Simulation summary

Task: estimate the r²SCAN result for Si dangling bond with two N and one O back bonds near the Si(001)/Si₂N₂O interface (3.5 Å into the amorphous Si2N2O from interface 1, total charge 0, reaction: Si• + HCl → Si-Cl + H) (remark: one path at one site in one model; an end point may not be fully relaxed; more than one step, with one saddle converged; not checked against measurements).
Answer: apparent reaction barrier measured from the isolated neutral dangling bond and gaseous HCl 1.30 eV

Task: estimate the HISS result for a Si dangling bond (backed by two Si and one Ge, a model of the Pb1 centre) near the interface of SiO₂ on fully strained Si₀.₇₅Ge₀.₂₅(001) (a∥ = a_Si) (1.0 Å into the Si0.75Ge0.25 from interface 1, total charge 0, reaction: Si• + HCl → Si-Cl + H) (remark: one path at one site in one model; a route with other bond changes is lower; not checked against measurements).
Answer: apparent reaction barrier measured from the isolated neutral dangling bond and gaseous HCl 1.91 eV

Q: What does HISS give for a Si dangling bond with mixed back-bonding (two O, one Si) near SiO₂-covered Si(001), model 2 (0.9 Å into the amorphous SiO2 from interface 1, total charge 0, reaction: Si• + HCl → Si-Cl + H) (remark: one path at one site in one model; a route with other bond changes is lower; not checked against measurements)?
A: The apparent reaction barrier measured from the isolated neutral dangling bond and gaseous HCl is 0.82 eV.